DFT results

[r2SCAN] non-crystalline In-Zn oxide of metal composition In:Zn = 1:3, In atom (bonded to 5 O; to 6 O without the defect; 2.51 Å from the defect) at an O vacancy (charge +2; the missing O was bonded to 2 In and 2 Zn; nearest metals Zn at 2.1 Å, Zn at 2.5 Å, In at 2.5 Å, Zn at 2.9 Å and In at 2.9 Å) (remark: not checked against measurements; a learned potential made the glass; includes a lasting rearrangement of the glass; without the cell's charged background, about 0.2 eV higher per unit of positive charge; with the core hole its sign may differ): initial-state In 1s binding-energy shift (relative to its element's mean in the defect-free film) = 0.22 eV, initial-state In 1s binding-energy shift (relative to the same atom without the defect) = 0.52 eV
[ωB97M-V/SMD//B3LYP-D4] third transition state in the aqueous cleavage of the Zr-O bond of Zr(OH)3-OZr(OH)3 (a cluster model of ZrO2) by two HF, 3 further explicit waters, etchant at 1 mol/L, its parts already together, a path on which the metal first binds the new group; at this point: Zr-F forms: Zr-O Wiberg bond order (bond to the leaving group) = 0.51, intrinsic atomic orbital charge on the central Zr = 1.82 e, intrinsic atomic orbital charge on the leaving O = -0.82 e, Zr-F Wiberg bond order (forming bond) = 0.11
[r²SCAN+rVV10] otherwise hydrogen-covered silicon (110) face, band of the rock of SiH2 bonded to C and Ge (mixed with the rock of CH3 bonded to Si; one mode per cell) at the reacting site after the step SiH3CH3(g) → SiH2CH3* + H* (at two bonded surface atoms (bare Ge and bare Ge)), 1.3 nm² per periodic cell (remark: the product may have lower forms): harmonic wavenumber = 461 cm-1, harmonic wavenumber with D in place of H = 342 cm-1
[HSE06 on r²SCAN geometries] non-crystalline Ga-Zn oxide of metal composition Ga:Zn = 1:1, O atom (bonded to 2 Ga and 1 Zn at 1.81 to 1.95 Å) (the lower in coupling of 2 such), melt-quench model no. 7, without defects (remark: such values missed their lab check; a learned potential made the glass): quadrupole coupling C_Q of ¹⁷O = 4.44 MHz
[LAK on r²SCAN geometries] amorphous In-Ga-Zn oxide (In:Ga:Zn = 1:3:6), In atom (bonded to 5 O; 3.53 Å from the defect) at an O vacancy holding one H (charge +1; as H on metal; the missing O was bonded to 1 Ga and 3 Zn; nearest metals Ga at 1.7 Å, Zn at 2.0 Å, Zn at 2.1 Å, Zn at 2.6 Å and Zn at 3.4 Å) (remark: such values missed their lab check, which had only other elements; a learned potential made the glass; the sign means little, as η is near 1): quadrupole coupling C_Q of ¹¹⁵In = 138 MHz
[harmonic transition-state theory on rev-vdW-DF2] splitting of Ni(C2H4)Cl* into NiCl* and C2H4* on the Ni2Al3(10-11) surface with aluminum as the outermost layer (remark: this method missed its lab check on barriers; the barrier may be too low, as DFT didn't follow the whole path): log10 of the backward rate constant in s⁻¹ (300 °C, per site at unit coverages) = 3.1
[rev-vdW-DF2] pristine RuAl(110), ordered monolayer of the amine C8H19N (R-NH2 → RNH2*, R = octyl), 3.99 molecules/nm², 1 per cell (remark: not checked against measurements; r2SCAN+rVV10's magnetism here may be an artefact): reaction energy per molecule (from the uncoated surface and the gas, negative if favourable) = -1.63 eV, reaction energy per area (from the uncoated surface and the gas, negative if favourable) = -6.5 eV/nm², work function of the uncoated surface = 4.96 eV
[RPBE//PBE0-D3(BJ)] the gas-phase reaction cyclo[CH2CH2CHCHCHCHCHCH] → cyclo[CCCH2CH2CHCHCHCH] + H2 (remark: not checked against measurements): reaction enthalpy at 298 K = 113.7 kJ/mol
[r²SCAN on r²SCAN+rVV10 geometries] clean CoSi2(111) with the surface stacking sequence Si/Co/Si, surface Co atom (bonded to 7 Si, and to Ti of the adsorbate; 0.6 Å below the adsorbate-free surface's top heavy atom) beside reacted TiI4 (split into I3Ti (on Co and Si) and I (on Co and Si)), at a coverage of 0.91/nm² (remark: other products may be lower): Bader charge of Co (ground state) = -1.10 e, Bader charge of Co (with the core hole, counting its charge) = -0.79 e
[RPBE//rev-vdW-DF2] Zn(C2H5)2* → Zn(C2H5)* + C2H5* on Pt(111) (remark: this method puts whole depositions too far uphill): reaction energy (each species adsorbed separately) = -1.36 eV
[PBEsol on HSE06 geometries] zinc-blende GaAs (space group F-43m), Mg on Ga's site next to a vacancy of As, charge +1, spin 1/2, about C3v symmetry, nucleus: Ga with 4 As at 2.46 to 2.48 Å, 3.82 Å from the atom with the most spin, mean of 6 alike (remark: this charge is never the stable one; not fully relaxed; the isotropic part lacks core polarization): isotropic ⁶⁹Ga hyperfine coupling a = 36.1 MHz, axial ⁶⁹Ga hyperfine coupling b (A∥ = a + 2b) = 1.70 MHz
[PBEsol] Cu (space group Fm-3m), adsorbed atomic Si on the (111) surface, unreconstructed, with the A step (close-packed, with a square microfacet), on the vicinal (557) surface with terraces 12.4 Å wide, one Si per 7.6 Å of step, with Si at the step, in an hcp hollow, bonded to 1 Cu of the terrace and 2 Cu of the step's edge (remark: not checked against measurements; on a coarse k-mesh; may be a saddle): energy above its best site at the step = 1.05 eV